{"compound": "aqueous [Sr(OH)2(H2O)6]", "system": "distorted square antiprismatic, singlet", "method": "B3LYP-D4/C-PCM with no outer waters", "highest harmonic wavenumber [cm-1]": 3848}
{"compound": "a-InGaZnO (In:Ga:Zn = 4:1:1)", "system": "Ga atom (neighbours O at 1.89, 1.93, 1.94 and 2.05 Å; H at 1.63 Å; nearest metal Zn at 3.18 Å; 1.63 Å from the defect) at an O vacancy holding one H (charge -1; as H on metal; the missing O was bonded to 2 In and 2 Ga; nearest metals Ga at 1.8 Å, Ga at 2.2 Å, In at 2.3 Å, In at 2.3 Å and Ga at 3.4 Å)", "method": "r²SCAN", "remark": "not checked against measurements; a learned potential made the glass; the structure isn't a minimum in HSE06; it may ionize in a larger cell; metals trap two of the electrons, and in HSE06 such forms are almost never as stable as charge +1; without the cell's charged background, about 0.2 eV higher per unit of positive charge; with the core hole its sign may differ", "initial-state Ga 1s binding-energy shift (relative to its element's mean in the defect-free film) [eV]": 0.16, "initial-state Ga 1s binding-energy shift (relative to the same atom without the defect) [eV]": 0.18}